a 2-atom Mo cluster on bare IrO2(110), lowest flat-lying form by r2SCAN+rVV10 (remark: may include a change of the surface itself; the thin slab distorts) -> shortest Mo-Mo distance in the cluster 2.62 Å, minimum distance to surface O atoms 1.96 Å, net Bader charge of the cluster 2.52 e, Σm_Hirshfeld over the cluster atoms (spin only) 0.2 Bohr magnetons, metal–support adhesion energy of the whole cluster, with the free cluster held in its adsorbed shape (positive if bound) 9.31 eV